Sn2MoWO10 (Pm, monoclinic) was studied in PET-OMAD-S (machine-learned potential) (remark: doubtful: the cell and its end members may not have kept one structure), where its ΔE_mix vs. Pmc21 SnWO5 and Pmc21 SnMoO5 equals 0.840 meV/atom.